Computed values

According to BEEF-vdW, YZnAl (space group P63/mmc) has a formation energy of -0.46 eV per atom.
According to LDA (VWN), Hf5Te4 (space group I4/m) (+4.5% shear strain between [001] and [100]) has a density of states within about 0.2 eV of the Fermi level of 0.561 states/eV per atom.
According to LDA, C14H14N4O6 (space group P-1) (at 4.5 GPa) has a mean electron effective mass of 2.60 electron masses.
According to MS0, CaYCo (space group Cmcm) (FM) (remark: doubtful: it includes the strain energy of another functional's geometry) has a formation energy of -0.11 eV per atom.
At the HSE06 level, Ba2Mo2CO5 (space group P4/mmm) (remark: without LO-TO splitting) shows a highest zone-center phonon frequency of 714 cm⁻¹.
At the GFN1-xTB (tight binding) level, Ga4P2AsSb (space group P3m1) shows a bulk modulus of 62 GPa.
At the PBEsol level, Hf2TiRu (space group P4/mmm) (under biaxial strain of -1.5% in the (001) plane) shows a volume of 17.6 Å³ per atom.
At the r²SCAN level, R-niobia (space group C2/m) (under biaxial strain of +2% in the (010) plane) shows a hole mass (harmonic mean over directions) of 1.985 m_e, an energy relative to the unstrained cell of 8.402 meV/atom and a mean in-plane stress, positive in tension of 4.821 GPa.